Compound & Case & Theory & Remark & Result \\
\hline
TiN (100), bare & bis(cyclopentadienyl)nickel adsorbed on a full inhibitor layer of butanethiol (bound by BuSH → C4H9S* + ½ H2; 5.6 per nm²), cell footprint 1.78 nm² & optB88-vdW//r2SCAN+rVV10 & not checked against measurements; the reference layer relaxed to a lower form & molecular adsorption energy, E(surface + molecule) − E(surface) − E(molecule) -0.54 eV \\
bare W(110) & H2O adsorbed on a full inhibitor layer of octylphosphonic acid (bound by OctPO3H2 → PC8H18O3* + ½ H2; 5.4 per nm²), 1.48 nm² cell & r2SCAN+rVV10 & - & shortest distance from the molecule's O to the surface's W 2.23 Å; shortest distance from the molecule's O to the surface's H 1.43 Å; shortest distance from the molecule's H to the surface's O 1.45 Å; largest relative O–H bond length change (elongation) in the adsorbed molecule 6 %; sum of the Bader net atomic charges over the adsorbed molecule 0.02 e \\
a-HfO2 with an OH site density of 6.7 sites/nm² & MoO2Cl2 adsorbed on a full inhibitor layer of bis(dimethylamino)dimethylsilane (bound by SiMe2(NMe2)2 + H* → SiC4H12N* + C2H7N; 1.7 per nm²), less one molecule per cell,, in-plane cell area 1.19 nm², pressure of the gas 10 Pa & transition-state theory on rev-vdW-DF2//r2SCAN+rVV10 & not checked against measurements; one patch of a glass that a learned potential made; with estimated vibrations & base-10 logarithm of the equilibrium fractional coverage of the intact adsorbate at 400 °C, without reactions -4.8 \\
methylated amorphous SiO2 with 2.8 Si-CH3/nm² and 1.4 OH/nm² (model of SiOCH) & bis(N,N'-diisopropylacetamidinato)manganese adsorbed on a full inhibitor layer of (dimethylamino)trimethylsilane (bound by SiMe3(NMe2) + H* → SiC3H9* + C2H7N; 0.7 per nm²), cell footprint 1.45 nm² & transition-state theory on HSE06-D3(BJ)//r2SCAN+rVV10 & not checked against measurements; one patch of a glass that a learned potential made; the slab may have a lower form; with estimated vibrations & Arrhenius activation energy E_a,des for desorption of the intact molecule, T = 250 °C 1.00 eV; log10 of the rate constant for non-dissociative desorption in s⁻¹ at 150 °C 8.0; log10 of the rate constant for non-dissociative desorption in s⁻¹ at 250 °C 10.3; log10 of the rate constant for non-dissociative desorption in s⁻¹ at 350 °C 11.8 \\